When ordered WS₀.₂₅Te₁.₇₅ (Pm, No. 6) is calculated with r²SCAN0, the calculated widest gap near the Fermi level is 1.838 eV and the calculated gap between filled and empty levels is 1.838 eV.

We ran HSE06 on the neutral hydrogen vacancy in Na₂HOBr (P2₁/m, No. 11) (simulation box of 30 atoms) (remark: doubtful) and found that its calculated widest gap near the Fermi level is 3.002 eV.

We ran HISS on Ca₂CrPO₇ (Cm, No. 8) (remark: doubtful) and found that its calculated widest gap near the Fermi level is 3.360 eV.

When a carbon-for-antimony substitution (site 1 of 2) in B₃Sb₂As (P3m1, No. 156) (x_C = 12.5%) is calculated with mBJ, the calculated widest gap near the Fermi level is 0.823 eV and the calculated gap between filled and empty levels is 0.000 eV.

We ran PBEsol+D3(BJ) on a rubidium-for-potassium substitution in KAuH₃ (I4/mmm, No. 139) (on 1 of 8 sublattice sites) and found that its calculated widest gap near the Fermi level is 1.734 eV and its calculated gap between filled and empty levels is 1.734 eV.

We ran PBEsol+D3(BJ) on a neutral aluminum antisite on the phosphorus site (site 2 of 6) in GaAl₂P₃ (P3m1, No. 156) (simulation box of 48 atoms) (remark: doubtful) and found that its calculated widest gap near the Fermi level is 0.323 eV.

In experiments on SrCu2O2 (I41/amd), the band gap is 3.3 eV (298 K). When SrCu₂O₂ (I4₁/amd, No. 141) is calculated with HSE06, the calculated widest gap near the Fermi level is 3.259 eV and the calculated gap between filled and empty levels is 3.259 eV.

Experiment gives WO3 (phase not stated) a band gap of 2.7 eV (indirect, approximate). We ran B3LYP+SOC on WO3 (P212121) and found that its calculated widest gap near the Fermi level is 3.178 eV and its calculated gap between filled and empty levels is 3.178 eV.

When a bromine-for-oxygen substitution in FrBe₂BO₃F₂ (R32, No. 155) (on 1 of 12 sublattice sites) is calculated with HSE06, the calculated widest gap near the Fermi level is 6.579 eV and the calculated gap between filled and empty levels is 0.000 eV.

We ran r²SCANh on a neutral Fe vacancy in MgFePO5 (P1) (32-atom cell) and found that its calculated widest gap near the Fermi level is 1.817 eV, its calculated gap between filled and empty levels is 1.817 eV, its net spin moment of the cell is 4 μB and its largest spin moment on one atom is 3.269 μB.

We ran HSE06@PBE on a molybdenum-for-tungsten substitution in Ba₂ZnWO₆ (Fm-3m, No. 225) (on 1 of 4 sublattice sites) and found that its calculated widest gap near the Fermi level is 4.455 eV and its calculated gap between filled and empty levels is 4.455 eV.

When KMo₂O₂Cl₇ (C2/c, No. 15) is calculated with PBEsol0, the calculated widest gap near the Fermi level is 3.273 eV, the calculated gap between filled and empty levels is 3.273 eV and the largest spin moment on one atom is 0.454 μB.